When sodium substituting for barium in rhombohedral barium titanium oxide (R3m, no. 160) is calculated with r²SCAN, the r_min(Na–O), charge state q = +1 is 2.27 Å and the Na dopant offset from the lattice site at q = +1 is 0.31 Å.
When Na on Bi's site in Aurivillius-phase SrBi2Ta2O9 (Cmc21) is calculated with r²SCAN (remark: this charge state isn't settled), the r_min(Na–O), charge state q = +3 is 2.26 Å, the Na dopant offset from the lattice site at q = +3 is 1.07 Å, the r_min(Na–O), charge state q = +1 is 2.33 Å, the Na dopant offset from the lattice site at q = +1 is 0.68 Å, the r_min(Na–O), charge state q = -2 is 2.32 Å and the Na dopant offset from the lattice site at q = -2 is 0.05 Å.